| formula | symmetry | system | functional | average distance from each atom to its closest neighbor [Å] | z_max − z_min of the slab's atomic positions [Å] | shortest interatomic distance [Å] |
|---|---|---|---|---|---|---|
| tetragonal CuRh₃Mg₄(100) slab | I4/mmm | 6.6 Å thick film | r²SCAN | 2.612 | 4.638 | 2.558 |
| tetragonal TiZrGe(001) slab | I4/mmm | 14.8 Å thick film | r²SCAN | 2.731 | 12.36 | 2.695 |
| trigonal Ga₂ZnPd₂Y(11-20) slab | P-3m1 | 8.5 Å thick film | r²SCAN | 2.606 | 6.745 | 2.461 |
| tetragonal In₂Rh₃Mg(110) slab | P4/mmm | 4.5 Å thick film | r²SCAN | 2.695 | 2.680 | 2.657 |